monoclinic HfO2, H_i-Va_O pair, O site surrounded by 3 Hf atoms averaging 2.08 Å away, m_tot(q = +2) = 1 μB, m_tot(q = +1) = 0 μB, q = +1 not in its ground-state configuration by r2SCAN meta-GGA (remark: one charge is never the lowest (negative U); the pair isn't bound at some charges; such values missed their lab check) => Franck–Condon relaxation energy in charge state +2 after a vertical transition from charge state +1 1.01 eV, Huang–Rhys factor in charge state +2, starting from the geometry of charge state +1 33, effective vibrational quantum ħΩ at charge +2 along the generalized coordinate Q between charge states +2 and +1 24 meV, Franck–Condon relaxation energy in charge state +1 after a vertical transition from charge state +2 0.92 eV, Huang–Rhys factor in charge state +1, starting from the geometry of charge state +2 31, effective vibrational quantum ħΩ at charge +1 along the generalized coordinate Q between charge states +2 and +1 23 meV
anatase TiO2, Va_Ti defect, total magnetic moment 1 μB for q = -3 and 0 μB for q = -4 by HSE06 hybrid DFT (remark: one charge is never the lowest (negative U); from an extrapolated curve; such values missed their lab check) => Franck–Condon relaxation energy in charge state -3 after a vertical transition from charge state -4 1.29 eV, Huang–Rhys factor in charge state -3, starting from the geometry of charge state -4 27
alpha-Al2O3, H_i-Ga_Al pair, total magnetic moment 0 μB for q = +1 and 1 μB for q = 0, metastable configuration at q = 0 by r2SCAN meta-GGA (remark: one charge is never the lowest (negative U); such values missed their lab check) => Franck–Condon relaxation energy in charge state +1 after a vertical transition from charge state 0 1.86 eV, Huang–Rhys factor in charge state +1, starting from the geometry of charge state 0 31, effective vibrational quantum ħΩ at charge +1 along the generalized coordinate Q between charge states +1 and 0 55 meV, effective vibrational quantum ħΩ at charge 0 along the generalized coordinate Q between charge states +1 and 0 50 meV, emission FWHM at 0 K for hole capture in charge state 0 0.74 eV
ordered Hf0.5Zr0.5O2 [Pc, No. 7], La_Hf defect, total magnetic moment 1 μB for q = 0 and 0 μB for q = -1 by DD-r2SCAN (remark: the same atoms are lower as another defect; from an extrapolated curve; such values missed their lab check) => Franck–Condon relaxation energy in charge state 0 after a vertical transition from charge state -1 1.15 eV, Huang–Rhys factor in charge state 0, starting from the geometry of charge state -1 35
α-GaN, In_Ga-Fe_Ga pair, total magnetic moment 5 μB for q = 0 and 4 μB for q = -1, metastable configuration at q = -1 by DD-r2SCAN (remark: such values missed their lab check) => Franck–Condon relaxation energy in charge state 0 after a vertical transition from charge state -1 0.57 eV, Huang–Rhys factor in charge state 0, starting from the geometry of charge state -1 8.2, effective vibrational quantum ħΩ at charge 0 along the generalized coordinate Q between charge states 0 and -1 63 meV, Franck–Condon relaxation energy in charge state -1 after a vertical transition from charge state 0 0.54 eV, Huang–Rhys factor in charge state -1, starting from the geometry of charge state 0 8.3, effective vibrational quantum ħΩ at charge -1 along the generalized coordinate Q between charge states 0 and -1 59 meV
4H-SiC [P63mc], Sc on Si's site next to Sc on Si's site, on the quasi-cubic site of Si and the quasi-cubic site of Si, net spin 0 μB at charge 0 and 1 μB at charge -1, in a metastable form at charge -1 by r2SCAN meta-GGA (remark: the spin is unsure; may be a broken-symmetry spin state; such values missed their lab check) => Franck–Condon relaxation energy in charge state 0 after a vertical transition from charge state -1 0.16 eV, Huang–Rhys factor in charge state 0, starting from the geometry of charge state -1 2.8, effective vibrational quantum ħΩ at charge 0 along the generalized coordinate Q between charge states 0 and -1 34 meV, Franck–Condon relaxation energy in charge state -1 after a vertical transition from charge state 0 0.27 eV, Huang–Rhys factor in charge state -1, starting from the geometry of charge state 0 5.1, effective vibrational quantum ħΩ at charge -1 along the generalized coordinate Q between charge states 0 and -1 42 meV
diamond cubic Si [Fd-3m, No. 227], Te_Si-Al_Si pair, total magnetic moment 0 μB for q = +1 and 1 μB for q = 0 by r2SCAN meta-GGA (remark: depends on the cell's size; such values missed their lab check) => Franck–Condon relaxation energy in charge state +1 after a vertical transition from charge state 0 0.02 eV, Huang–Rhys factor in charge state +1, starting from the geometry of charge state 0 1.3, effective vibrational quantum ħΩ at charge +1 along the generalized coordinate Q between charge states +1 and 0 19 meV, Franck–Condon relaxation energy in charge state 0 after a vertical transition from charge state +1 0.02 eV, Huang–Rhys factor in charge state 0, starting from the geometry of charge state +1 1.2, effective vibrational quantum ħΩ at charge 0 along the generalized coordinate Q between charge states +1 and 0 17 meV
wurtzite AlN [P63mc, No. 186], Va_N-Ge_Al pair, total magnetic moment 0 μB for q = -2 and 1 μB for q = -3 by r2SCAN meta-GGA (remark: such values missed their lab check) => Franck–Condon relaxation energy in charge state -2 after a vertical transition from charge state -3 0.76 eV, Huang–Rhys factor in charge state -2, starting from the geometry of charge state -3 19, effective vibrational quantum ħΩ at charge -2 along the generalized coordinate Q between charge states -2 and -3 33 meV, Franck–Condon relaxation energy in charge state -3 after a vertical transition from charge state -2 0.85 eV, Huang–Rhys factor in charge state -3, starting from the geometry of charge state -2 20, effective vibrational quantum ħΩ at charge -3 along the generalized coordinate Q between charge states -2 and -3 37 meV
α-quartz SiO2 [P3221, No. 154], H_i-Va_Si pair, total magnetic moment 0 μB for q = -1 and 1 μB for q = -2 by r2SCAN meta-GGA (remark: a lower electronic state was found; one charge is never the lowest (negative U); such values missed their lab check) => Franck–Condon relaxation energy in charge state -1 after a vertical transition from charge state -2 2.14 eV
wurtzite ZnO, Va_Zn-F_O pair, total magnetic moment 1 μB for q = 0 and 0 μB for q = -1 by HISS (remark: such values missed their lab check) => Franck–Condon relaxation energy in charge state 0 after a vertical transition from charge state -1 0.92 eV, Huang–Rhys factor in charge state 0, starting from the geometry of charge state -1 29, effective vibrational quantum ħΩ at charge 0 along the generalized coordinate Q between charge states 0 and -1 28 meV, Franck–Condon relaxation energy in charge state -1 after a vertical transition from charge state 0 1.08 eV, Huang–Rhys factor in charge state -1, starting from the geometry of charge state 0 29, effective vibrational quantum ħΩ at charge -1 along the generalized coordinate Q between charge states 0 and -1 34 meV